First-principles data

| compound | symmetry | system | theory | remark | result |
|---|---|---|---|---|---|
| SrYBS₄ | No. 11 | neutral point defect V_S (site 2 of 3), 28 atoms per supercell | hybrid DFT (HSE06) | - | calculated gap between filled and empty levels 1.365 eV |
| BiN₉ | No. 2 | point defect C_N (site 1 of 9), on 1 of 36 sublattice sites | DD-RSH-CAM | - | calculated gap between filled and empty levels 2.694 eV; net spin moment of the cell 1 μB; largest spin moment on one atom 0.286 μB |
| elpasolite Rb₂NaCuF₆ | - | point defect Au_Cu, on 1 of 4 sublattice sites | DD-r2SCANH | - | calculated gap between filled and empty levels 5.079 eV; net spin moment of the cell 4 μB; largest spin moment on one atom 1.347 μB |
| Pb₂Sn₄Se₅Te | No. 156 | point defect In_Sn (site 2 of 4), on 1 of 12 sublattice sites | DFT-PBEsol | doubtful: the moment doesn't fit the electron count, so bands are partly filled on this k-mesh | calculated gap between filled and empty levels 0.000 eV |
| Ga₈P₅Sb₃ | No. 146 | neutral point defect P_Sb, 32 atoms per supercell | DFT-PBEsol | - | calculated gap between filled and empty levels 0.000 eV |
| CaRu₂O₆ | No. 162 | neutral point defect Ca_Ru, 27 atoms per supercell | BLYP | - | calculated gap between filled and empty levels 0.000 eV |
| K2HTiF7 | P21/m | V substituting for Ti, 1 in 4 | DFT-PBEsol | - | calculated gap between filled and empty levels 0.153 eV |
| Cd₃HgSe₂Te₂ | No. 38 | point defect P_Te, on 1 of 8 sublattice sites | DFT-PBEsol | - | calculated gap between filled and empty levels 0.000 eV |
| In₃GaSeS₃ | No. 6 | point defect Pb_In (next to 1 In and 3 S), on 1 of 12 sublattice sites | r2SCAN0 | - | calculated gap between filled and empty levels 1.343 eV; net spin moment of the cell 1 μB; largest spin moment on one atom 0.198 μB |
| SrHfO₃ | No. 63 | point defect Na_Sr (8-fold site), on 1 of 8 sublattice sites | hybrid DFT (HSE06) | - | calculated gap between filled and empty levels 0.000 eV |
| In₃As₂Sb | No. 25 | point defect Se_As (site 2 of 3), doped with 25% selenium | hybrid DFT (HSE06) | - | calculated gap between filled and empty levels 0.000 eV |
| PbCd₃Se₂Te₂ | No. 8 | point defect As_Te (next to 4 Cd), on 1 of 8 sublattice sites | hybrid DFT (HSE06) | - | calculated gap between filled and empty levels 0.000 eV |
| GaAs | - | point defect W_Ga, on 1 of 16 sublattice sites | MS1 | - | calculated gap between filled and empty levels 0.000 eV |
| orthorhombic KH₂PO₄ | - | point defect Ge_P, on 1 of 4 sublattice sites | DD-RSH-CAM | - | calculated gap between filled and empty levels 6.258 eV; net spin moment of the cell 1 μB; largest spin moment on one atom 0.460 μB |
| ZrRh3B | Pm-3m | Pd substituting for Rh, 1 in 24 | TM | - | calculated gap between filled and empty levels 0.000 eV |
| Sn5Ge2Si5 | P1 | - | DFT-PBEsol | - | calculated gap between filled and empty levels 0.000 eV |
| Al₇P₃As₄ | No. 160 | neutral point defect V_As (site 4 of 4), 42 atoms per supercell | DFT (LDA) | - | calculated gap between filled and empty levels 0.000 eV |
| ScSeS | C2/m | neutral Sc vacancy, 36-atom cell | hybrid DFT (HSE06) | doubtful: a missing or small moment may come from starting with too little spin, or none | calculated gap between filled and empty levels 0.000 eV |
| Zr₂S₃Te | No. 12 | point defect Br_S (site 2 of 3), on 1 of 18 sublattice sites | rev-vdW-DF2 | - | calculated gap between filled and empty levels 0.000 eV |
| YGe2NbO8 | I-4m2 | Fe substituting for Ge (site 1 of 2), 1 in 6 | hybrid DFT (HSE06) | - | calculated gap between filled and empty levels 0.000 eV; largest spin moment on one atom 3.521 μB |
| SnGeSe₂ | No. 14 | neutral point defect Ge_Se (next to 2 Ge and 1 Sn), 32 atoms per supercell | B3LYP | - | calculated gap between filled and empty levels 0.840 eV |
| InAlGa₆Sb₈ | No. 42 | far configuration | DFT (LDA) | - | calculated gap between filled and empty levels 0.000 eV |
| In₅GaAs₃Sb₃ | No. 156 | - | hybrid DFT (HSE06) | - | calculated gap between filled and empty levels 0.081 eV |
| H₂VSeO₅ | No. 2 | - | HSE06+D3(BJ) | - | calculated gap between filled and empty levels 3.319 eV; largest spin moment on one atom 1.069 μB |